Computed values

compound & system & theory & remark & result \\
\hline
bare Mo(110) & bis(acetylacetonato)dioxomolybdenum adsorbed on a full inhibitor layer of acetic acid (bound by AcOH → C2H3O* + O* + ½ H2; 3.9 per nm²), 1.54 nm² cell & transition-state theory on optB88-vdW//r2SCAN+rVV10 & not checked against measurements; with estimated vibrations & Arrhenius activation energy of molecular desorption (250 °C) 2.85 eV; log10 of the rate constant of molecular desorption in s⁻¹ (150 °C) -11.8; log10 of the rate constant of molecular desorption in s⁻¹ (250 °C) -5.3; log10 of the rate constant of molecular desorption in s⁻¹ (350 °C) -0.9 \\
a-Al$_2$O$_3$ with an OH site density of 7.2 sites/nm² & Mo(CO)6 adsorbed on a full inhibitor layer of hexafluoroacetylacetone (enol) (bound by Hhfac + OH* → C5HO2F6* + H2O; 2.7 per nm²), lateral cell area: 1.11 nm² & transition-state theory on optB88-vdW//r2SCAN+rVV10 & not checked against measurements; one patch of a glass that a learned potential made; the slab has a lower form; with estimated vibrations & Arrhenius activation energy of molecular desorption (250 °C) 0.57 eV; log10 of the rate constant of molecular desorption in s⁻¹ (150 °C) 9.6; log10 of the rate constant of molecular desorption in s⁻¹ (250 °C) 10.9; log10 of the rate constant of molecular desorption in s⁻¹ (350 °C) 11.8 \\
clean W(110) & Mo(CO)6 adsorbed on a full inhibitor layer of 2,2,6,6-tetramethyl-3,5-heptanedione (enol) (bound by Hthd → C11H19O2* + ½ H2; 1.3 per nm²), lateral cell area: 1.48 nm² & transition-state theory on optB88-vdW//r2SCAN+rVV10 & not checked against measurements; it binds more strongly between the inhibitors; its electronic state is in doubt; with estimated vibrations & Arrhenius activation energy of molecular desorption (250 °C) 0.55 eV; log10 of the rate constant of molecular desorption in s⁻¹ (150 °C) 9.8; log10 of the rate constant of molecular desorption in s⁻¹ (250 °C) 11.1; log10 of the rate constant of molecular desorption in s⁻¹ (350 °C) 11.9 \\
a-SiO$_2$ with an OH site density of 4.1 sites/nm² & (cyclopentadienyl)tris(dimethylamido)hafnium adsorbed on a full inhibitor layer of butyltrihydroxysilane (bound by Si(nBu)(OH)3 + H* → SiC4H11O2* + H2O; 2.8 per nm²), less one molecule per cell,, lateral cell area: 1.45 nm² & transition-state theory on ωB97M-V//r2SCAN+rVV10 & not checked against measurements; a better pose may have been missed; one patch of a glass that a learned potential made; the slab has a lower form; with estimated vibrations & Arrhenius activation energy of molecular desorption (250 °C) 0.83 eV; log10 of the rate constant of molecular desorption in s⁻¹ (150 °C) 9.2; log10 of the rate constant of molecular desorption in s⁻¹ (250 °C) 11.1; log10 of the rate constant of molecular desorption in s⁻¹ (350 °C) 12.4 \\
pristine (100) surface of TiN & MoOF4 adsorbed on a full inhibitor layer of aniline (bound by aniline → C6H6N* + ½ H2; 4.5 per nm²), lateral cell area: 1.78 nm² & transition-state theory on optB88-vdW//r2SCAN+rVV10 & not checked against measurements; the adsorbed precursor is ionized, so this holds only at about one per cell; with estimated vibrations & Arrhenius activation energy of molecular desorption (400 °C) 0.75 eV; log10 of the rate constant of molecular desorption in s⁻¹ (250 °C) 8.7; log10 of the rate constant of molecular desorption in s⁻¹ (400 °C) 10.3; log10 of the rate constant of molecular desorption in s⁻¹ (550 °C) 11.3 \\
hydroxylated ZrO$_2$($\bar{1}$11) in the monoclinic phase, with 4.5 bridging OH/nm² & tricarbonyl(trimethylenemethane)ruthenium adsorbed on a full inhibitor layer of butylphosphonic acid (bound by BuPO3H2 + OH* → PC4H10O3* + H2O; 4.5 per nm²), lateral cell area: 1.33 nm² & transition-state theory on optB88-vdW//r2SCAN+rVV10 & not checked against measurements; the reference layer relaxed to a lower form; with estimated vibrations & Arrhenius activation energy of molecular desorption (250 °C) 0.68 eV; log10 of the rate constant of molecular desorption in s⁻¹ (150 °C) 9.4; log10 of the rate constant of molecular desorption in s⁻¹ (250 °C) 11.0; log10 of the rate constant of molecular desorption in s⁻¹ (350 °C) 12.0 \\
a-Si$_3$N$_4$ with 4.3 NH$_2$/nm² and 4.3 NH/nm² & (1,3-cyclohexadiene)(p-cymene)ruthenium adsorbed on a full inhibitor layer of acetylacetone (enol) (bound by Hacac + NH2* → C5H7O2* + NH3; 3.4 per nm²), lateral cell area: 1.16 nm² & transition-state theory on HSE06-D3(BJ)//r2SCAN+rVV10 & not checked against measurements; one patch of a glass that a learned potential made; the slab has a lower form; with estimated vibrations & Arrhenius activation energy of molecular desorption (250 °C) 0.73 eV; log10 of the rate constant of molecular desorption in s⁻¹ (150 °C) 10.3; log10 of the rate constant of molecular desorption in s⁻¹ (250 °C) 11.9; log10 of the rate constant of molecular desorption in s⁻¹ (350 °C) 13.0 \\
clean Ru(0001) & butylphosphonic acid adsorbed, lateral cell area: 1.01 nm² & transition-state theory on optB88-vdW//r2SCAN+rVV10 & not checked against measurements & Arrhenius activation energy of molecular desorption (250 °C) 1.55 eV; log10 of the rate constant of molecular desorption in s⁻¹ (150 °C) 0.4; log10 of the rate constant of molecular desorption in s⁻¹ (250 °C) 4.0; log10 of the rate constant of molecular desorption in s⁻¹ (350 °C) 6.4; log10 of the rate constant of molecular desorption in s⁻¹ (450 °C) 8.1 \\
AlN(0001) with every outermost Al atom capped, 75% by NH$_2$ and 25% by NH$_3$ & bis(2,4-dimethylpentadienyl)ruthenium adsorbed, lateral cell area: 1.00 nm² & transition-state theory on rev-vdW-DF2//r2SCAN+rVV10 & not checked against measurements; the polar slab has an unscreened field & Arrhenius activation energy of molecular desorption (250 °C) 0.51 eV; log10 of the rate constant of molecular desorption in s⁻¹ (150 °C) 11.3; log10 of the rate constant of molecular desorption in s⁻¹ (250 °C) 12.5 \\
clean Cu(111) & bis(ethylcyclopentadienyl)ruthenium adsorbed on a full inhibitor layer of ethanol (bound by EtOH → C2H5O* + ½ H2; 4.7 per nm²), less one molecule per cell,, lateral cell area: 1.48 nm² & transition-state theory on optB88-vdW//r2SCAN+rVV10 & not checked against measurements; with estimated vibrations & Arrhenius activation energy of molecular desorption (250 °C) 0.82 eV; log10 of the rate constant of molecular desorption in s⁻¹ (150 °C) 8.5; log10 of the rate constant of molecular desorption in s⁻¹ (250 °C) 10.4; log10 of the rate constant of molecular desorption in s⁻¹ (350 °C) 11.6 \\
a-Si$_2$N$_2$O with NH$_2$, OH and NH surface densities of 1.7, 3.4 and 3.4 nm⁻² & AsH3 adsorbed, lateral cell area: 1.18 nm² & transition-state theory on HSE06-D3(BJ)//r2SCAN+rVV10 & not checked against measurements; one patch of a glass that a learned potential made; the slab has a lower form & Arrhenius activation energy of molecular desorption (250 °C) 0.27 eV; log10 of the rate constant of molecular desorption in s⁻¹ (150 °C) 11.4; log10 of the rate constant of molecular desorption in s⁻¹ (250 °C) 12.0; log10 of the rate constant of molecular desorption in s⁻¹ (350 °C) 12.4; log10 of the rate constant of molecular desorption in s⁻¹ (450 °C) 12.7 \\
bare Co(0001) & MoO2Cl2 adsorbed on a full inhibitor layer of 3-hexyne (bound by hexyne → C6H9* + ½ H2; 3.4 per nm²), less one molecule per cell,, 1.47 nm² cell & transition-state theory on optB88-vdW//r2SCAN+rVV10 & not checked against measurements; the reference layer relaxed to a lower form; with estimated vibrations & Arrhenius activation energy of molecular desorption (400 °C) 2.28 eV; log10 of the rate constant of molecular desorption in s⁻¹ (250 °C) -4.7; log10 of the rate constant of molecular desorption in s⁻¹ (400 °C) 0.2; log10 of the rate constant of molecular desorption in s⁻¹ (550 °C) 3.3 \\
a-TiO$_2$ with an OH site density of 4.1 sites/nm² & MoCl5 adsorbed on a full inhibitor layer of 3-hexyne (bound by hexyne + H* → C6H11*; 2.7 per nm²), lateral cell area: 1.46 nm² & transition-state theory on r2SCAN+rVV10 & not checked against measurements; one patch of a glass that a learned potential made; with estimated vibrations & Arrhenius activation energy of molecular desorption (400 °C) 0.90 eV; log10 of the prefactor of molecular desorption in s⁻¹ (400 °C) 18.6; log10 of the rate constant of molecular desorption in s⁻¹ (250 °C) 9.9; log10 of the rate constant of molecular desorption in s⁻¹ (400 °C) 11.8; log10 of the rate constant of molecular desorption in s⁻¹ (550 °C) 13.1 \\
unpassivated, adsorbate-free p(2x2) Si$_{0.5}$Ge$_{0.5}$(100) with buckled surface dimers & SiH4 adsorbed, lateral cell area: 1.22 nm² & transition-state theory on HSE06-D3(BJ)//r2SCAN+rVV10 & not checked against measurements; one random arrangement of the alloy & Arrhenius activation energy of molecular desorption (250 °C) 0.47 eV; log10 of the rate constant of molecular desorption in s⁻¹ (150 °C) 9.1; log10 of the rate constant of molecular desorption in s⁻¹ (250 °C) 10.2; log10 of the rate constant of molecular desorption in s⁻¹ (350 °C) 11.0; log10 of the rate constant of molecular desorption in s⁻¹ (450 °C) 11.5 \\
a-HfO$_2$ with an OH site density of 6.7 sites/nm² & tetrakis(dimethylamido)hafnium adsorbed on a full inhibitor layer of bis(dimethylamino)dimethylsilane (bound by SiMe2(NMe2)2 + H* → SiC4H12N* + C2H7N; 1.7 per nm²), lateral cell area: 1.19 nm² & transition-state theory on r2SCAN+rVV10 & not checked against measurements; one patch of a glass that a learned potential made; with estimated vibrations & Arrhenius activation energy of molecular desorption (250 °C) 0.79 eV; log10 of the prefactor of molecular desorption in s⁻¹ (250 °C) 19.1; log10 of the rate constant of molecular desorption in s⁻¹ (150 °C) 9.6; log10 of the rate constant of molecular desorption in s⁻¹ (250 °C) 11.4; log10 of the rate constant of molecular desorption in s⁻¹ (350 °C) 12.7 \\
clean Pt(111) & MoCl5 adsorbed on a full inhibitor layer of trimethoxy(propyl)silane (bound by Si(nPr)(OMe)3 → SiC6H15O3* + ½ H2; 1.8 per nm²), lateral cell area: 1.67 nm² & transition-state theory on optB88-vdW//r2SCAN+rVV10 & not checked against measurements; it binds more strongly between the inhibitors; the adsorbed precursor is ionized, so this holds only at about one per cell; with estimated vibrations & Arrhenius activation energy of molecular desorption (400 °C) 1.20 eV; log10 of the rate constant of molecular desorption in s⁻¹ (250 °C) 5.2; log10 of the rate constant of molecular desorption in s⁻¹ (400 °C) 7.8; log10 of the rate constant of molecular desorption in s⁻¹ (550 °C) 9.5 \\